Computed values

Compound  Case  Theory  Remark  Result
bare CoSi2(111), ending in a Si-Co-Si trilayer  I atom (bonded to Hf; one of 2 alike) of intact adsorbed HfI4, coverage 0.91 per nm²  r2SCAN ΔSCF on r2SCAN+rVV10 geometries  its lab check passed, but had no case like this; at best metastable, as a reacted form is lower  core-level I 3d5/2 binding energy (from the Fermi level, calibrated to one measured line) 619.28 eV
Ru(0001) with one fcc-bound H atom per top-layer Ru atom  I atom (in a molecule with no bond to the surface; bonded to Hf; one of 4 alike) of intact adsorbed HfI4, coverage 0.99 per nm²  r2SCAN ΔSCF on r2SCAN+rVV10 geometries  its lab check passed, but had no case like this; a charge-transfer final state, so the main line may lie higher  core-level I 3d5/2 binding energy (from the Fermi level, calibrated to one measured line) 620.11 eV
bare Cu(111)  I atom (bonded to H, and to Cu of the surface) of intact adsorbed HI, coverage 1.14 per nm²  RPBE ΔSCF on r2SCAN+rVV10 geometries  its lab check passed, but had no case like this; at best metastable, as a reacted form is lower  core-level I 3d5/2 binding energy (from the Fermi level, calibrated to one measured line) 620.76 eV
clean W(110)  I atom (bonded to Si, and to W of the surface; one of 2 alike) of intact adsorbed SiH2I2, coverage 0.88 per nm²  r2SCAN ΔSCF on r2SCAN+rVV10 geometries  its lab check passed, but had no case like this; at best metastable, as a reacted form is lower  core-level I 3d5/2 binding energy (from the Fermi level, calibrated to one measured line) 619.62 eV
hydroxyl-covered anatase TiO2(001) with a terminal OH density of 4.7 × 10¹⁴ cm⁻²  I atom (bonded to Ti of the surface) of reacted SiH2I2 (split into H2ISi (on O) and I (on Ti)), coverage 0.78 per nm²  PBEsol ΔSCF on r2SCAN+rVV10 geometries  its lab check passed, but had no case like this; the real surface's full reconstruction is left out; other products may be lower  core-level I 3d5/2 binding energy (from the vacuum level of the adsorbate-free surface, calibrated to one measured line) 624.19 eV